Computed values

thermal ALD of Rh on Rh(211) from [RhCl(PF3)2]2, then Al(CH3)3, doses: 10 Pa for 2 s then 100 Pa for 10 s, with 5 s purges; a mean-field microkinetic model on r²SCAN+rVV10//rev-vdW-DF2 (worse than guessing on published processes) (remark: this model missed its lab check; every site acts as a step edge in the model; saturation is unsure, as dense layers rebuild the surface; the slab's lower magnetic state isn't used; no growth of Rh, with solid C favoured; that may be false, as this functional puts deposition too far uphill); net areal density of Rh atoms added per cycle at 100 °C 0.00 atoms/nm²; net areal density of Rh atoms added per cycle at 200 °C 0.00 atoms/nm²; net areal density of Rh atoms added per cycle at 300 °C 0.00 atoms/nm²; net areal density of Rh atoms added per cycle at 400 °C 0.00 atoms/nm²